Computed values

Cs2TaOBr5 (I4mm), at 1.5 GPa / SG4 / mean atomic volume: 30.6 Å³ per atom